Simulation summary

Task: estimate the HSE06 result for MgS2O7 (space group P-1).
Answer: cell volume per atom 13.8 Å^3/atom

Task: estimate the r2SCAN result for Mg2GeSiN4 (space group I-4).
Answer: cell volume per atom 11.1 Å^3/atom

Task: estimate the r2SCAN result for Mg2SnSiP4 (space group I-4).
Answer: cell volume per atom 22.9 Å^3/atom

Q: What does r2SCAN give for Zr8Sn (space group Cmcm)?
A: The cell volume per atom is 23.0 Å^3/atom.

Q: What does r²SCAN+rVV10 give for LiLu2Te3 (space group Immm)?
A: The cell volume per atom is 27.0 Å^3/atom.

Task: estimate the rev-vdW-DF2 result for BiTeS4 (space group P2/m).
Answer: cell volume per atom 24.6 Å^3/atom

Task: estimate the PBEsol result for YNbSi (space group P4/nmm).
Answer: cell volume per atom 20.2 Å^3/atom

Task: estimate the r2SCAN result for HoWB4 (space group Pbam).
Answer: cell volume per atom 10.5 Å^3/atom